First-principles data

- Y2CdGe2 (space group P4/mbm): RPBE (remark: −2.00 eV and −1.73 eV on other faces) adsorption energy of O by RPBE -2.119 eV